First-principles data

r²SCAN on HSE06 geometries run on alpha-quartz SiO2 (space group P3221), B_Si–As_Si complex, charge -1, spin 1/2, about C1 symmetry, nucleus: O with 1 Si at 1.61 Å and 1 As at 1.76 Å, 1.76 Å from the atom with the most spin (remark: this charge is never the stable one; in a test radical the isotropic part was over 25% off the all-electron value) finished: isotropic hyperfine parameter a for ¹⁷O = -22.0 MHz, ¹⁷O dipolar hyperfine coupling T (A∥ = a_iso + 2T) = -4.93 MHz
HSE06 run on monoclinic HfO2 (space group P21/c), Mn on Hf's site, charge +1, spin 2, about C1 symmetry, nucleus: O with 1 Mn at 2.07 Å and 3 Hf at 2.20 to 2.54 Å, 2.07 Å from the atom with the most spin (remark: the ground state is unsure) finished: isotropic hyperfine parameter a for ¹⁷O = -3.77 MHz, ¹⁷O dipolar hyperfine coupling T (A∥ = a_iso + 2T) = -3.98 MHz, ¹⁷O NQCC = -2.95 MHz, asymmetry of the EFG tensor = 0.72, Voronoi atomic spin population ρ = 0.076 electrons, s-orbital spin population in the atom's PAW sphere = 0.002 electrons